Simulation summary

Task: estimate the HSE06 result for gallium-site chromium (Cr(Ga)) in β-Ga₂O₃ (C2/m) (charge-state-specific ground-state geometry) (remark: the supercell may bias an open shell's anisotropy; not checked against measurements).
Answer: slope of the formation energy with tensile biaxial strain in the (001) plane (charge +1, Fermi level at the valence band top) 47 meV/% and slope of the formation energy with tensile strain under uniaxial stress along [100] (charge +1, Fermi level at the valence band top) 21 meV/%

Task: estimate the DD-r²SCAN result for hafnium-site manganese (Mn(Hf)) in monoclinic HfO₂ (charge-state-specific ground-state geometry) (remark: the supercell may bias an open shell's anisotropy; not checked against measurements).
Answer: slope of the formation energy with tensile biaxial strain in the (001) plane (charge 0) 189 meV/% and slope of the formation energy with tensile strain under uniaxial stress along [100] (charge 0) 28 meV/%

Task: estimate the DD-r²SCAN result for a pair made of magnesium-site lithium and a magnesium vacancy (Li(Mg)–V(Mg)) in periclase (MgO) (charge-state-specific ground-state geometry) (remark: the supercell may bias an open shell's anisotropy; not checked against measurements).
Answer: slope of the formation energy with tensile biaxial strain in the (001) plane (charge 0, minimum over orientations) -103 meV/%, slope of the formation energy with tensile biaxial strain in the (001) plane (charge 0, maximum over orientations) 8 meV/%, slope of the formation energy with tensile strain under uniaxial stress along [110] (charge 0, minimum over orientations) -48 meV/% and slope of the formation energy with tensile strain under uniaxial stress along [110] (charge 0, maximum over orientations) 50 meV/%

Q: What does HSEsol give for a pair made of oxygen-site fluorine and oxygen-site nitrogen (F(O)–N(O)) in monoclinic ZrO₂ (charge-state-specific ground-state geometry) (remark: the pair may not be bound; the supercell may bias an open shell's anisotropy; not checked against measurements)?
A: The slope of the formation energy with tensile biaxial strain in the (001) plane (charge +3, Fermi level at the valence band top) is -19 meV/% and the slope of the formation energy with tensile strain under uniaxial stress along [100] (charge +3, Fermi level at the valence band top) is 58 meV/%.

Q: What does DD-r²SCAN give for a gallium–oxygen divacancy (V(Ga)–V(O)) in InGaZnO₄ (P2/m) (cation-ordered cell, minimum-energy defect configuration for every charge state) (remark: the supercell may bias an open shell's anisotropy; not checked against measurements)?
A: The slope of the formation energy with tensile biaxial strain in the (001) plane (charge 0) is -98 meV/% and the slope of the formation energy with tensile strain under uniaxial stress along [100] (charge 0) is -19 meV/%.

Q: What does HSEsol give for aluminum-site cadmium (Cd(Al)) in α-Al₂O₃ (charge-state-specific ground-state geometry) (remark: the supercell may bias an open shell's anisotropy; not checked against measurements)?
A: The slope of the formation energy with tensile biaxial strain in the (001) plane (charge +1, Fermi level at the valence band top) is -189 meV/% and the slope of the formation energy with tensile strain under uniaxial stress along [100] (charge +1, Fermi level at the valence band top) is -66 meV/%.

Q: What does HSEsol give for a vacancy of Si in HfSiO4 (I41/amd) (in its lowest form at each charge) (remark: the same atoms are lower as another defect; the supercell may bias an open shell's anisotropy; not checked against measurements)?
A: The slope of the formation energy with tensile biaxial strain in the (001) plane (charge 0) is -89 meV/%, the slope of the formation energy with tensile strain under uniaxial stress along [100] (charge 0, minimum over orientations) is -53 meV/% and the slope of the formation energy with tensile strain under uniaxial stress along [100] (charge 0, maximum over orientations) is -32 meV/%.

Q: What does DD-r²SCAN give for hafnium-site platinum (Pt(Hf)) in HfZrO₄ (Pc) (ordered alloy, lowest-energy configuration for each charge state) (remark: the supercell may bias an open shell's anisotropy; not checked against measurements)?
A: The slope of the formation energy with tensile biaxial strain in the (001) plane (charge -1, Fermi level at the valence band top) is 22 meV/% and the slope of the formation energy with tensile strain under uniaxial stress along [100] (charge -1, Fermi level at the valence band top) is 7 meV/%.

Task: estimate the DD-r²SCAN result for silicon-site antimony (Sb(Si)) in α-quartz SiO₂ (P3₂21) (charge-state-specific ground-state geometry) (remark: the supercell may bias an open shell's anisotropy; not checked against measurements).
Answer: slope of the formation energy with tensile biaxial strain in the (001) plane (charge 0) -35 meV/%, slope of the formation energy with tensile strain under uniaxial stress along [100] (charge 0, minimum over orientations) -20 meV/% and slope of the formation energy with tensile strain under uniaxial stress along [100] (charge 0, maximum over orientations) -4 meV/%

Task: estimate the r2SCAN result for iridium in an interstitial position (Irᵢ) in β-Si₃N₄ (P6₃/m) (charge-state-specific ground-state geometry) (remark: the supercell may bias an open shell's anisotropy; not checked against measurements).
Answer: slope of the formation energy with tensile biaxial strain in the (001) plane (charge +1, Fermi level at the valence band top) -74 meV/% and slope of the formation energy with tensile strain under uniaxial stress along [100] (charge +1, Fermi level at the valence band top) -21 meV/%